Relaxed structures from a DFT study of interstitial H near the interface of amorphous HfO2 on monolayer WS2

They can include metastable forms and reference structures, such as a clean host or a free molecule. Learned potentials proposed many of the starting structures, and made any amorphous part.

A periodic cell (H9Hf46O96S32W16, charge -1), relaxed in r2SCAN+rVV10:
199
Lattice="12.6808 0 0 0 10.9819 0 0 0 19.6542" pbc="T T T"
S 7.941 1.513 1.434
S 11.166 1.517 1.423
S 9.56 4.242 1.442
S 11.153 6.976 1.423
S 0.084 9.742 1.425
S 9.564 9.745 1.424
S 1.655 1.516 1.467
S 4.787 1.526 1.505
S 0.076 4.249 1.455
S 3.229 4.271 1.528
S 6.359 4.269 1.491
S 1.657 6.996 1.484
S 7.937 6.992 1.47
S 3.238 9.754 1.494
S 6.37 9.758 1.505
S 4.781 7.029 1.551
W 0.05 0.587 3.001
W 9.569 0.598 2.962
W 7.974 3.348 3.005
W 11.149 3.339 3.005
W 0.053 6.08 3.018
W 9.554 6.079 2.994
W 1.638 8.83 3.033
W 7.976 8.832 3.02
W 11.165 8.822 2.97
W 3.209 0.598 3.061
W 6.386 0.605 3.05
W 1.633 3.335 3.056
W 4.804 3.346 3.081
W 3.214 6.093 3.094
W 6.381 6.09 3.069
W 4.803 8.847 3.09
S 8.029 1.514 4.536
S 11.127 7 4.537
S 9.592 9.742 4.52
S 1.592 1.493 4.593
S 4.794 1.507 4.63
S 11.124 1.5 4.553
S 0.029 4.256 4.593
S 6.416 4.253 4.621
S 9.565 4.258 4.57
S 1.606 7.009 4.621
S 7.997 7.007 4.593
S 0.038 9.738 4.562
S 3.195 9.751 4.631
S 6.42 9.759 4.628
S 3.21 4.251 4.653
S 4.81 7.009 4.659
H 7.091 1.734 6.692
H 9.153 10.149 6.729
H 6.345 1.611 6.771
H 11.192 7.445 7.008
O 2.408 2.051 7.252
O 11.619 10.71 7.298
O 11.922 2.566 7.371
H 6.208 5.403 7.436
O 12.077 7.56 7.374
O 8.957 10.842 7.37
O 1.515 4.755 7.626
O 6.603 6.287 7.551
Hf 10.434 1.357 7.696
O 3.542 6.593 7.668
O 5.274 3.849 7.835
O 4.188 9.782 7.846
O 1.777 9.791 7.97
O 8.877 2.763 8.174
Hf 0.916 2.853 8.338
Hf 3.524 4.68 8.299
O 10.953 5.054 8.304
Hf 3.008 0.539 8.369
O 5.041 1.067 8.369
Hf 12.488 9.384 8.374
O 7.439 8.947 8.512
Hf 0.046 5.846 8.584
Hf 3.132 8.21 8.648
Hf 6.627 2.616 8.708
Hf 5.851 10.187 8.901
O 1.202 7.519 9.109
O 7.382 0.625 9.327
O 0.925 1.12 9.313
Hf 7.09 7.008 9.276
O 8.999 6.416 9.386
O 10.572 8.801 9.411
Hf 8.975 10.023 9.446
O 10.37 0.65 9.54
Hf 9.513 4.35 9.469
O 2.872 3.166 9.61
O 7.366 4.415 9.613
O 5.174 8.056 9.597
O 0.463 4.241 9.893
O 3.605 5.51 10.189
O 3.025 0.168 10.376
O 0.278 9.73 10.358
O 10.983 3.148 10.544
O 12.096 6.528 10.481
O 5.867 2.524 10.566
O 2.945 8.289 10.789
O 5.643 10.53 10.838
Hf 10.09 7.294 10.93
O 8.321 8.492 10.874
O 8.406 2.609 11.127
O 6.385 6.205 11.135
Hf 1.026 0.516 11.203
Hf 0.744 7.978 11.177
Hf 4.505 6.952 11.31
Hf 10.162 1.56 11.37
O 10.132 5.296 11.351
O 8.749 10.881 11.372
Hf 6.966 1.032 11.477
Hf 2.848 3.954 11.473
Hf 6.754 4.136 11.594
Hf 12.064 4.637 11.619
Hf 3.89 10.149 11.898
O 1.396 5.342 11.998
O 1.669 2.277 12.119
O 11.495 8.246 12.146
O 11.916 0.756 12.258
O 4.78 4.204 12.325
O 5.109 8.566 12.529
O 1.902 10.19 12.5
Hf 8.14 9.254 12.785
O 9.15 7.349 13.016
O 1.382 7.837 13.043
O 4.387 0.576 13.123
O 6.715 2.396 13.122
O 8.101 4.641 13.085
O 3.634 6.509 13.146
O 7.002 10.827 13.231
O 9.681 1.65 13.366
O 12.165 3.55 13.38
O 9.825 9.789 13.571
O 2.68 3.973 13.722
O 12.067 6.122 13.67
Hf 1.676 6.028 13.991
Hf 10.934 7.9 14.07
Hf 11.058 0.317 14.178
Hf 1.196 2.563 14.155
O 5.91 5.91 14.22
Hf 8.412 2.976 14.326
Hf 7.939 6.252 14.424
Hf 4.9 7.693 14.359
O 7.066 8.279 14.43
Hf 1.486 9.405 14.4
Hf 5.779 0.853 14.492
Hf 4.538 4.411 14.463
O 12.131 9.534 14.595
O 1.584 0.503 14.69
O 3.447 9.069 14.86
O 4.672 2.463 15.182
Hf 11.447 4.746 15.182
O 9.879 6.137 15.165
O 0.824 4.527 15.338
O 12.321 1.733 15.381
O 1.273 7.491 15.395
O 10.066 3.242 15.507
O 3.343 5.799 15.484
O 7.409 1.752 15.599
O 7.692 4.493 15.553
O 5.596 10.273 15.737
O 10.066 0.504 15.861
O 9.778 8.686 15.922
O 2.147 2.558 16.135
O 11.875 6.529 16.418
O 5.133 7.762 16.386
O 7.732 6.892 16.511
O 5.176 4.463 16.642
Hf 6.979 8.857 16.612
Hf 1.166 0.688 16.738
O 1.536 9.637 16.668
Hf 3.792 9.478 16.872
Hf 11.105 2.064 17.071
Hf 4.116 2.429 17.135
Hf 10.058 7.082 17.127
O 11.714 4.068 17.187
O 7.959 10.49 17.235
O 3.229 0.498 17.335
Hf 1.109 3.953 17.312
Hf 0.717 7.699 17.256
O 11.961 0.092 17.445
Hf 7.086 5.036 17.362
Hf 10.142 10.15 17.406
Hf 3.693 5.956 17.456
Hf 7.632 1.524 17.56
O 2.961 7.88 17.83
O 1.513 5.895 17.863
O 5.685 1.557 17.973
O 0.433 2.186 18.043
O 11.494 8.434 17.956
O 3.127 3.97 18.079
O 9.641 1.249 18.243
O 7.729 3.412 18.189
O 5.545 9.347 18.194
O 9.065 5.632 18.254
O 8.838 8.464 18.297
O 5.555 6.083 18.535
H 9.448 4.837 18.642
H 5.758 10.192 18.616
H 5.7 6.941 18.954
H 8.688 8.225 19.217

A periodic cell (H9Hf46O96S32W16, charge -1), relaxed in r2SCAN+rVV10:
199
Lattice="12.6808 0 0 0 10.9819 0 0 0 19.6542" pbc="T T T"
S 7.605 1.422 1.294
S 10.819 6.884 1.441
S 1.305 1.414 1.483
S 4.48 1.415 1.499
S 10.794 1.384 1.546
S 9.23 4.135 1.497
S 12.392 4.137 1.486
S 2.889 4.158 1.504
S 6.071 4.152 1.492
S 1.311 6.892 1.473
S 4.463 6.927 1.5
S 7.644 6.929 1.457
S 12.44 9.648 1.451
S 2.909 9.654 1.472
S 6.061 9.691 1.509
S 9.259 9.716 1.502
W 2.877 0.486 3.046
W 9.032 0.619 3.049
W 7.64 3.124 3.037
W 6.076 6.019 3.035
W 9.217 6.013 3.022
W 12.395 5.98 3.035
W 1.324 8.726 3.029
W 7.649 8.748 3.028
W 10.883 8.707 3.008
W 12.435 0.449 3.052
W 6.162 0.576 3.052
W 1.301 3.248 3.06
W 10.815 3.241 3.073
W 4.478 3.25 3.054
W 2.897 5.991 3.056
W 4.468 8.749 3.058
S 9.257 9.672 4.53
S 1.296 1.403 4.598
S 4.487 1.41 4.604
S 10.767 1.373 4.621
S 2.907 4.169 4.626
S 6.086 4.167 4.589
S 9.202 4.165 4.606
S 12.396 4.17 4.62
S 1.308 6.899 4.604
S 4.494 6.912 4.613
S 7.654 6.935 4.593
S 10.801 6.899 4.584
S 2.891 9.642 4.615
S 12.432 9.607 4.586
S 6.08 9.678 4.614
S 7.598 1.461 4.793
H 2.192 1.993 6.339
H 8.962 10.104 6.649
H 11.392 7.465 6.781
H 8.956 3.396 7.142
O 2.48 2.137 7.262
O 11.916 10.698 7.295
O 12.048 2.571 7.437
H 6.262 5.435 7.382
O 12.163 7.539 7.363
O 9.159 10.716 7.373
Hf 10.677 1.198 7.477
O 6.66 6.299 7.575
O 1.537 4.737 7.671
O 3.595 6.611 7.66
O 5.287 3.861 7.819
O 8.924 2.842 7.944
O 4.275 9.806 7.894
O 1.9 9.802 8.028
O 5.124 1.096 8.314
Hf 3.56 4.722 8.277
Hf 3.102 0.503 8.422
O 11.023 4.984 8.383
Hf 12.628 9.309 8.425
Hf 0.924 2.919 8.547
O 7.54 8.957 8.512
Hf 0.075 5.875 8.571
Hf 6.58 2.598 8.663
Hf 3.236 8.21 8.677
Hf 5.973 10.2 8.879
O 1.278 7.529 9.1
O 7.473 0.671 9.252
O 1.084 1.103 9.328
Hf 7.181 7.017 9.275
O 10.42 0.748 9.411
O 9.101 6.423 9.435
O 10.703 8.849 9.433
Hf 9.091 10.053 9.404
O 2.942 3.157 9.586
O 7.449 4.412 9.576
Hf 9.586 4.392 9.623
O 5.273 8.061 9.6
O 0.586 4.304 9.99
O 3.674 5.528 10.169
O 3.18 0.163 10.375
O 0.428 9.71 10.388
O 5.944 2.536 10.538
O 12.16 6.558 10.465
O 11.129 3.196 10.599
O 3.044 8.271 10.804
O 5.787 10.555 10.815
O 8.43 8.533 10.871
O 8.55 2.659 11.009
Hf 10.188 7.353 10.965
O 6.49 6.217 11.122
Hf 1.156 0.502 11.242
Hf 0.853 7.939 11.211
Hf 10.295 1.564 11.313
Hf 4.603 6.941 11.329
O 8.862 10.927 11.321
Hf 7.096 1.067 11.45
O 10.222 5.338 11.406
Hf 2.913 3.994 11.468
Hf 6.834 4.159 11.581
Hf 12.158 4.703 11.708
Hf 4.049 10.16 11.921
O 1.499 5.443 12.004
O 1.779 2.297 12.109
O 12.028 0.757 12.203
O 11.616 8.267 12.154
O 4.862 4.263 12.284
O 5.25 8.577 12.506
O 2.07 10.228 12.519
Hf 8.239 9.287 12.785
O 9.267 7.387 13.013
O 4.542 0.611 13.096
O 6.85 2.433 13.061
O 8.189 4.668 13.057
O 1.488 7.885 13.069
O 3.742 6.557 13.165
O 7.134 10.88 13.212
O 9.793 1.701 13.3
O 12.29 3.57 13.395
O 9.935 9.827 13.54
O 12.162 6.139 13.649
O 2.779 4.023 13.694
Hf 1.791 6.079 14.024
Hf 11.038 7.944 14.097
Hf 11.159 0.368 14.156
Hf 1.319 2.597 14.17
O 6.018 5.949 14.195
Hf 8.522 3.007 14.33
Hf 8.052 6.281 14.416
Hf 5.029 7.743 14.369
O 7.182 8.31 14.42
Hf 1.596 9.449 14.422
Hf 5.913 0.888 14.504
Hf 4.638 4.469 14.472
O 12.239 9.593 14.565
O 1.706 0.547 14.681
O 3.559 9.101 14.849
O 4.78 2.503 15.143
Hf 11.553 4.784 15.202
O 9.988 6.167 15.159
O 0.935 4.573 15.341
O 12.432 1.765 15.364
O 1.358 7.535 15.408
O 10.184 3.271 15.479
O 7.798 4.53 15.528
O 3.437 5.835 15.492
O 7.52 1.789 15.598
O 5.702 10.285 15.699
O 10.176 0.539 15.822
O 9.922 8.704 15.892
O 2.253 2.605 16.122
O 11.977 6.567 16.419
O 5.239 7.785 16.384
O 7.855 6.924 16.494
O 5.283 4.511 16.598
Hf 7.086 8.88 16.642
Hf 1.273 0.729 16.736
O 1.637 9.678 16.658
Hf 3.902 9.522 16.872
Hf 11.212 2.096 17.064
Hf 4.221 2.479 17.113
Hf 10.162 7.116 17.146
O 11.821 4.101 17.178
O 8.075 10.529 17.152
O 3.334 0.538 17.3
Hf 1.22 3.998 17.318
Hf 0.819 7.74 17.282
O 12.068 0.127 17.413
Hf 7.205 5.069 17.358
Hf 10.247 10.191 17.381
Hf 3.807 6.006 17.474
Hf 7.721 1.54 17.608
O 3.057 7.925 17.809
O 5.765 1.596 17.927
O 1.619 5.937 17.861
O 0.537 2.223 18.02
O 11.591 8.47 17.952
O 7.853 3.435 18.135
O 3.241 4.021 18.055
O 9.752 1.256 18.202
O 9.158 5.66 18.242
O 5.65 9.389 18.165
O 8.931 8.519 18.261
O 5.673 6.067 18.518
H 5.847 10.16 18.715
H 9.515 4.932 18.767
H 5.829 6.741 19.191
H 8.83 8.457 19.221

A periodic cell (H9Hf46O96S32W16, charge +1), relaxed in r2SCAN+rVV10:
199
Lattice="12.6808 0 0 0 10.9819 0 0 0 19.6542" pbc="T T T"
S 12.451 9.663 1.448
S 1.34 1.418 1.488
S 4.506 1.427 1.489
S 7.668 1.421 1.474
S 10.855 1.427 1.497
S 9.272 4.149 1.486
S 2.925 4.17 1.507
S 6.086 4.165 1.484
S 12.441 4.158 1.477
S 1.348 6.909 1.476
S 4.492 6.927 1.512
S 7.668 6.909 1.469
S 10.853 6.896 1.452
S 2.94 9.663 1.477
S 6.088 9.668 1.507
S 9.268 9.681 1.481
W 2.93 0.502 3.048
W 9.256 0.516 3.043
W 12.428 0.486 3.044
W 7.676 3.252 3.04
W 6.092 5.999 3.048
W 9.26 5.995 3.024
W 12.44 5.994 3.034
W 1.346 8.741 3.03
W 7.675 8.737 3.037
W 10.869 8.733 3.006
W 6.092 0.511 3.059
W 1.338 3.257 3.055
W 4.512 3.253 3.06
W 10.859 3.257 3.059
W 2.923 6.002 3.065
W 4.51 8.749 3.066
S 1.32 1.403 4.577
S 4.508 1.421 4.623
S 7.674 1.43 4.616
S 10.833 1.413 4.616
S 2.931 4.173 4.629
S 6.102 4.174 4.613
S 9.26 4.176 4.607
S 12.438 4.183 4.617
S 1.335 6.919 4.611
S 4.518 6.914 4.625
S 7.685 6.913 4.599
S 10.84 6.909 4.572
S 9.279 9.632 4.559
S 12.44 9.628 4.58
S 2.916 9.654 4.617
S 6.107 9.657 4.627
H 2.158 1.977 6.353
H 8.989 10.097 6.707
H 11.249 7.46 6.954
H 9.001 3.418 7.18
O 2.482 2.133 7.257
O 11.876 10.668 7.273
O 12.073 2.552 7.399
H 6.264 5.428 7.431
O 12.114 7.531 7.376
O 9.126 10.778 7.375
Hf 10.689 1.199 7.564
O 6.679 6.297 7.565
O 1.536 4.74 7.67
O 3.593 6.613 7.653
O 5.284 3.864 7.813
O 8.937 2.813 7.939
O 4.269 9.809 7.891
O 1.889 9.808 8.013
O 5.123 1.094 8.31
Hf 3.558 4.726 8.294
Hf 3.093 0.502 8.436
O 11.011 4.973 8.382
Hf 12.619 9.305 8.434
O 7.542 8.966 8.508
Hf 0.926 2.921 8.556
Hf 0.067 5.869 8.589
Hf 6.567 2.598 8.69
Hf 3.228 8.212 8.675
Hf 5.964 10.198 8.894
O 1.264 7.539 9.084
O 7.469 0.676 9.271
O 1.066 1.101 9.329
Hf 7.181 7.024 9.279
O 9.097 6.422 9.446
O 10.686 8.847 9.431
Hf 9.079 10.053 9.433
O 10.451 0.724 9.461
O 2.929 3.148 9.583
O 7.452 4.399 9.578
Hf 9.586 4.392 9.649
O 5.27 8.067 9.598
O 0.567 4.305 9.984
O 3.674 5.516 10.179
O 3.166 0.157 10.382
O 0.412 9.713 10.388
O 12.162 6.559 10.478
O 5.927 2.538 10.553
O 11.124 3.188 10.614
O 3.035 8.264 10.799
O 5.772 10.559 10.825
O 8.421 8.535 10.876
O 8.546 2.658 11.031
Hf 10.185 7.351 10.975
O 6.482 6.214 11.116
Hf 0.849 7.948 11.216
Hf 1.142 0.5 11.251
Hf 4.596 6.942 11.332
O 8.859 10.928 11.339
Hf 10.294 1.567 11.355
O 10.223 5.336 11.415
Hf 7.089 1.066 11.462
Hf 2.923 3.974 11.485
Hf 6.829 4.161 11.589
Hf 12.161 4.696 11.726
Hf 4.037 10.157 11.931
O 1.503 5.409 12.014
O 1.773 2.29 12.116
O 12.026 0.749 12.237
O 11.61 8.27 12.164
O 4.863 4.258 12.3
O 5.239 8.572 12.513
O 2.052 10.213 12.52
Hf 8.237 9.285 12.796
O 9.261 7.385 13.019
O 4.517 0.617 13.1
O 6.841 2.436 13.069
O 8.186 4.672 13.062
O 1.478 7.869 13.073
O 3.737 6.55 13.168
O 7.119 10.873 13.212
O 9.791 1.691 13.33
O 12.281 3.553 13.41
O 12.157 6.122 13.646
O 9.93 9.823 13.562
O 2.786 4.001 13.709
Hf 1.794 6.062 14.026
Hf 11.039 7.933 14.1
Hf 11.158 0.353 14.184
Hf 1.318 2.582 14.182
O 6.013 5.94 14.212
Hf 8.524 3.016 14.321
Hf 8.045 6.279 14.424
Hf 5.02 7.732 14.373
O 7.176 8.309 14.428
Hf 1.592 9.436 14.426
Hf 5.895 0.882 14.496
Hf 4.641 4.45 14.483
O 12.234 9.576 14.594
O 1.7 0.533 14.696
O 3.558 9.1 14.853
O 4.783 2.493 15.174
Hf 11.552 4.77 15.204
O 9.982 6.157 15.162
O 0.935 4.557 15.347
O 12.432 1.754 15.391
O 1.377 7.521 15.413
O 10.174 3.264 15.502
O 7.795 4.521 15.542
O 3.441 5.817 15.5
O 7.517 1.784 15.573
O 5.704 10.291 15.707
O 10.168 0.535 15.855
O 9.902 8.705 15.913
O 2.258 2.588 16.141
O 11.977 6.57 16.4
O 5.239 7.786 16.395
O 7.843 6.919 16.504
O 5.283 4.497 16.634
Hf 7.085 8.884 16.624
O 1.637 9.664 16.672
Hf 1.271 0.716 16.752
Hf 3.895 9.506 16.876
Hf 11.211 2.091 17.081
Hf 4.227 2.453 17.138
Hf 10.158 7.102 17.136
O 11.82 4.098 17.193
O 8.07 10.521 17.205
O 3.334 0.525 17.333
Hf 1.222 3.983 17.323
Hf 0.819 7.726 17.277
Hf 7.193 5.065 17.363
Hf 10.246 10.175 17.399
O 12.06 0.118 17.45
Hf 7.74 1.552 17.546
Hf 3.802 5.988 17.476
O 3.063 7.911 17.833
O 1.616 5.923 17.876
O 5.794 1.564 17.959
O 0.536 2.216 18.047
O 11.59 8.448 17.971
O 3.243 3.998 18.082
O 9.738 1.273 18.238
O 7.822 3.435 18.183
O 5.648 9.418 18.174
O 9.164 5.652 18.258
O 8.93 8.492 18.281
O 5.668 6.103 18.542
H 5.844 10.285 18.561
H 9.542 4.859 18.656
H 5.83 6.933 19.007
H 8.794 8.293 19.212

A periodic cell (H9Hf46O96S32W16, charge -1), relaxed in r2SCAN+rVV10:
199
Lattice="12.6808 0 0 0 10.9819 0 0 0 19.6542" pbc="T T T"
S 7.92 1.482 1.384
S 11.092 6.94 1.432
S 0.027 9.722 1.44
S 6.321 9.684 1.443
S 9.514 9.718 1.427
S 1.605 1.479 1.522
S 4.696 1.506 1.511
S 11.106 1.487 1.455
S 0.011 4.211 1.479
S 6.277 4.206 1.511
S 9.496 4.199 1.463
S 7.879 6.935 1.458
S 1.591 6.971 1.491
S 4.714 6.991 1.545
S 3.175 9.754 1.516
S 3.17 4.213 1.564
W 6.351 0.561 2.911
W 9.486 0.571 2.975
W 12.656 0.551 3.033
W 7.899 3.273 3.005
W 11.083 3.308 3.034
W 9.487 6.045 3.002
W 12.67 6.05 3.031
W 1.578 8.806 3.044
W 7.909 8.787 2.991
W 11.105 8.789 2.974
W 3.173 0.6 3.136
W 1.557 3.311 3.09
W 4.721 3.271 3.148
W 6.315 6.048 3.065
W 3.147 6.067 3.092
W 4.759 8.827 3.068
S 11.058 6.971 4.545
S 9.509 9.698 4.505
S 1.502 1.467 4.626
S 7.868 1.451 4.55
S 11.026 1.459 4.585
S 6.362 4.221 4.631
S 9.474 4.214 4.573
S 12.636 4.239 4.619
S 1.547 6.982 4.626
S 4.755 6.992 4.639
S 7.922 6.98 4.583
S 3.152 9.702 4.643
S 12.657 9.693 4.571
S 6.356 9.777 4.573
S 3.133 4.251 4.674
S 4.561 1.587 4.917
H 3.615 2.127 5.797
H 8.903 10.068 6.67
H 11.277 7.413 6.882
H 8.907 3.37 7.158
O 2.405 2.014 7.316
O 11.812 10.619 7.291
O 11.964 2.543 7.4
H 6.214 5.406 7.379
O 12.091 7.48 7.398
O 9.056 10.725 7.359
Hf 10.627 1.155 7.526
O 6.63 6.266 7.553
O 3.562 6.571 7.642
O 1.5 4.715 7.652
O 5.23 3.82 7.791
O 8.845 2.785 7.934
O 4.215 9.744 7.868
O 1.822 9.728 8.012
O 5.068 1.048 8.295
Hf 3.502 4.681 8.279
Hf 3.004 0.465 8.379
Hf 0.938 2.817 8.412
O 10.935 4.944 8.381
Hf 12.567 9.254 8.44
O 7.474 8.922 8.503
Hf 0.02 5.787 8.594
Hf 6.498 2.551 8.667
Hf 3.176 8.158 8.669
Hf 5.893 10.161 8.868
O 1.223 7.459 9.11
O 7.407 0.635 9.261
O 0.944 1.06 9.344
Hf 7.111 6.983 9.272
O 10.36 0.696 9.434
O 9.026 6.387 9.444
O 10.618 8.809 9.439
Hf 9.009 10.014 9.413
O 2.9 3.163 9.624
O 7.375 4.373 9.575
Hf 9.514 4.356 9.63
O 5.211 8.024 9.601
O 0.522 4.227 9.96
O 3.604 5.53 10.166
O 3.081 0.149 10.372
O 0.363 9.653 10.401
O 5.861 2.501 10.537
O 12.089 6.507 10.471
O 11.037 3.154 10.607
O 2.981 8.251 10.809
O 5.703 10.524 10.804
O 8.351 8.497 10.872
O 8.47 2.617 11.02
Hf 10.118 7.313 10.966
O 6.422 6.184 11.123
Hf 1.079 0.479 11.239
Hf 0.796 7.881 11.214
Hf 10.22 1.525 11.33
Hf 4.538 6.913 11.337
O 8.787 10.888 11.327
Hf 7.014 1.029 11.444
O 10.157 5.297 11.409
Hf 2.833 3.978 11.461
Hf 6.754 4.124 11.575
Hf 12.098 4.644 11.673
Hf 3.954 10.132 11.893
O 1.418 5.43 11.996
O 1.698 2.272 12.124
O 11.948 0.72 12.225
O 11.546 8.22 12.159
O 4.786 4.242 12.287
O 5.173 8.556 12.513
O 1.994 10.203 12.533
Hf 8.166 9.255 12.784
O 9.191 7.355 13.014
O 4.459 0.58 13.083
O 6.768 2.404 13.057
O 8.11 4.643 13.052
O 1.42 7.857 13.078
O 3.669 6.528 13.177
O 7.056 10.846 13.206
O 9.718 1.663 13.314
O 12.22 3.55 13.4
O 9.861 9.795 13.545
O 2.697 4.001 13.705
O 12.104 6.12 13.683
Hf 1.707 6.046 14.028
Hf 10.968 7.909 14.092
Hf 11.084 0.33 14.17
Hf 1.245 2.568 14.174
O 5.941 5.924 14.209
Hf 8.451 2.985 14.307
Hf 7.974 6.251 14.415
Hf 4.954 7.723 14.369
O 7.112 8.282 14.425
Hf 1.524 9.421 14.424
Hf 5.821 0.854 14.483
Hf 4.558 4.44 14.469
O 12.164 9.556 14.58
O 1.633 0.515 14.698
O 3.479 9.065 14.867
O 4.703 2.471 15.149
Hf 11.482 4.75 15.207
O 9.915 6.139 15.161
O 12.358 1.733 15.373
O 0.861 4.536 15.358
O 1.287 7.503 15.421
O 10.104 3.24 15.484
O 7.727 4.496 15.526
O 3.358 5.796 15.504
O 7.446 1.758 15.565
O 5.632 10.255 15.689
O 10.096 0.509 15.841
O 9.836 8.682 15.905
O 2.184 2.57 16.137
O 11.903 6.526 16.442
O 5.169 7.758 16.395
O 7.773 6.888 16.494
O 5.212 4.47 16.606
Hf 7.01 8.851 16.633
Hf 1.205 0.696 16.747
O 1.565 9.645 16.678
Hf 3.825 9.483 16.881
Hf 11.142 2.06 17.069
Hf 4.158 2.441 17.121
Hf 10.084 7.086 17.137
O 11.745 4.061 17.19
O 7.999 10.496 17.177
O 3.271 0.506 17.314
Hf 1.147 3.96 17.331
Hf 0.745 7.705 17.288
O 11.993 0.093 17.425
Hf 7.131 5.033 17.354
Hf 10.174 10.155 17.401
Hf 7.673 1.52 17.543
Hf 3.73 5.965 17.475
O 2.988 7.885 17.828
O 5.727 1.556 17.93
O 1.544 5.901 17.877
O 0.465 2.184 18.038
O 11.509 8.442 17.962
O 7.79 3.405 18.144
O 3.17 3.979 18.066
O 9.678 1.228 18.221
O 9.088 5.635 18.247
O 5.57 9.397 18.164
O 8.838 8.476 18.269
O 5.597 6.024 18.523
H 5.768 10.234 18.609
H 9.46 4.876 18.715
H 5.732 6.713 19.187
H 8.691 8.287 19.203
